Simulation summary

TlCd(NO$_2$)$_3$ (#146) was studied in HSE06, where its computed least direct gap equals 3.81 eV and its computed band gap with spin-orbit coupling equals 3.60 eV.